DFT results

beta-carborundum, silicon-site silver (AgSi), neutral charge state, spin moment 3 μ_B, defect density 1×10²⁰ cm⁻³ by HSE06 (partly with r2SCAN force constants) + T-matrix and Boltzmann transport (remark: the same calculation in r2SCAN missed its lab check; leaves out scattering by the defect's spin or reorientation; from a small supercell, whose images affect the defect strongly) -> mean phonon-defect scattering rate from the force-constant change alone (2 THz) 0.13 ns⁻¹, mean phonon-defect scattering rate from the force-constant change alone (3 THz) 0.76 ns⁻¹, mean phonon-defect scattering rate from the force-constant change alone (4 THz) 3.2 ns⁻¹, mean phonon-defect scattering rate from the force-constant change alone (6 THz) 80 ns⁻¹, mean phonon-defect scattering rate from the force-constant change alone (8 THz) 120 ns⁻¹, mean phonon-defect scattering rate from the force-constant change alone (12 THz) 84 ns⁻¹